Simulation summary

| compound | case | theory | remark | calculated E_g^dir [eV] |
|---|---|---|---|---|
| ordered In0.5Ga0.5S | two-dimensional (2D) nanosheet, bilayer, 0° twist, S at the hollow site | PBE+D3(BJ) | - | 1.532 |
| BiSbSTe2 | two-dimensional (2D) nanosheet, two monolayers in the same orientation, tellurium above sulfur | r²SCAN+D3(BJ) | doubtful | 0.572 |
| PbSe | sheet, two layers, turned 180°, Pb over a hollow | HSE06 | - | 0.969 |
| InS | two-dimensional (2D) nanosheet, two monolayers in the same orientation, sulfur above indium | PBE+D3(BJ) | - | 1.414 |
| ScSbSe2Te | two-dimensional (2D) nanosheet | HSE06 | - | 1.039 |
| MoS2 | two-dimensional (2D) nanosheet | LAK | - | 1.947 |
| WSeTe | two-dimensional (2D) nanosheet | HSE06 | - | 2.018 |
| GaSe | two-dimensional (2D) nanosheet, 2L, θ = 180°, Se atop Ga | r²SCAN+D3(BJ) | - | 2.056 |
| WS2 | two-dimensional (2D) nanosheet, 180°-twisted bilayer, S-on-S stacking | PBE+D3(BJ) | - | 1.937 |
| GaInSeTe | two-dimensional (2D) nanosheet | LAK | - | 0.967 |
| InBiSeTe2 | two-dimensional (2D) nanosheet, two monolayers in the same orientation, tellurium above indium | LDA | doubtful: the gap is so narrow that the bands may be crossed or inverted | 0.511 |
| Al2TeSe | sheet, two layers, parallel, Se over Te | PBE+D3(BJ) | - | 1.734 |
| ordered GaTe0.5Se0.5 | two-dimensional (2D) nanosheet | HSE06@PBE | - | 1.961 |
| SnO2 | sheet, two layers, turned 180°, O over Sn | PBEsol | - | 2.517 |
| PtS2 | two-dimensional (2D) nanosheet, bilayer, 180° twist, S above subsurface S | HSE06 | - | 2.175 |
| SnS2 | sheet, two layers, parallel, S over a deeper S | HSE06 | - | 2.568 |